Simulation summary

## MnGdO$_3$ (space group Pnma)
AM05 results
spin magnetic moment of Gd: 6.75 Bohr magnetons
spin magnetic moment of Mn: 3.19 Bohr magnetons

## VGdO$_4$ (space group I4$_1$/amd)
RPBE results
spin magnetic moment of Gd: 6.84 Bohr magnetons

## CuGd$_2$BaO$_5$ (space group Pnma)
r²SCAN+D3 results
spin magnetic moment of Gd: 6.86 Bohr magnetons
spin magnetic moment of Cu: 0.62 Bohr magnetons

## GdRh2Si2 (space group I4/mmm)
RPBE results
spin magnetic moment of Gd: 7.02 Bohr magnetons

## CdGdCsSe$_3$ (space group Cmcm)
B3LYP results
spin magnetic moment of Gd: 7.00 Bohr magnetons

## C15 Fe$_2$Gd
optB88-vdW results
spin magnetic moment of Gd: 7.26 Bohr magnetons
spin magnetic moment of Fe: 1.94 Bohr magnetons

## GdAl2 (space group Fd-3m)
vdW-DF2 results
spin magnetic moment of Gd: 7.13 Bohr magnetons

## Gd4GaSbS9 (space group Aea2)
revPBE results
spin magnetic moment of Gd: 6.90 Bohr magnetons

## Ca$_4$GdO$_{10}$B$_3$ (space group Cm)
r²SCAN+rVV10 results
spin magnetic moment of Gd: 6.84 Bohr magnetons

## CuGd$_2$O$_4$ (space group I4/mmm)
r²SCAN+D4 results
spin magnetic moment of Gd: 6.84 Bohr magnetons
spin magnetic moment of Cu: 0.48 Bohr magnetons

## GdPd3 (space group Pm-3m)
vdW-DF2 results
spin magnetic moment of Gd: 6.94 Bohr magnetons

## GdSi (space group Pnma)
vdW-DF2 results
spin magnetic moment of Gd: 7.02 Bohr magnetons

## GdAs (space group Fm$\bar{3}$m)
PBEsol results
spin magnetic moment of Gd: 6.93 Bohr magnetons

## In$_3$Gd (space group Pm$\bar{3}$m)
PBE0 results
spin magnetic moment of Gd: 7.19 Bohr magnetons

## InGdBa$_2$Se$_5$ (space group Cmc2$_1$)
HSE06 results
spin magnetic moment of Gd: 7.00 Bohr magnetons

## GdFeO3 (space group Pnma)
r2SCAN results
spin magnetic moment of Gd: 6.86 Bohr magnetons